Within HSE06 on r2SCAN geometries, a Ga atom (bonded to 4 O; 3.01 Å from the defect) at interstitial H (charge -1; as H on metal; nearest metals Zn at 1.6 Å, Zn at 1.7 Å, Ga at 3.0 Å, Ga at 3.1 Å and Zn at 3.6 Å) in amorphous In-Ga-Zn-O (In:Ga:Zn = 1:1:4) (remark: such values missed their lab check; a learned potential made the glass; usually not the lowest form at this charge) is found to have a ⁷¹Ga quadrupolar coupling constant C_Q of -15.7 MHz.

Within r2SCAN, one B atom captured by the O monovacancy in tetragonal RuO2 (P42/mnm, no. 136) (B in 4-fold O coordination) (remark: run without spin, though r2SCAN would give the crystal moments; rough, from a coarse k-mesh) is found to have a trace of the relaxation volume tensor of 6.0 Å3.